First-principles data

Co2Ag2Ru in I4mm by GGA-PBEsol → density of states within about 0.2 eV of the Fermi energy 1.176 states/eV per atom, spin polarisation of the electronic states near the Fermi level -40.61 %, highest spin magnetic moment among all atomic sites 1.696 μ_B
Sc2CoSiGe in C2/m by r²SCAN → density of states within about 0.2 eV of the Fermi energy 0.578 states/eV per atom
Sc5Co4Pd in P4/mmm, (001) biaxial strain, ε = -2% by r²SCAN → density of states within about 0.2 eV of the Fermi energy 0.368 states/eV per atom, mean in-plane stress σ_∥ (positive = tensile) -4.753 GPa
Sc2MnNi2 in Immm by LDA (remark: not the ground state) → density of states within about 0.2 eV of the Fermi energy 0.983 states/eV per atom, spin polarisation of the electronic states near the Fermi level -10.48 %, highest spin magnetic moment among all atomic sites 3.066 μ_B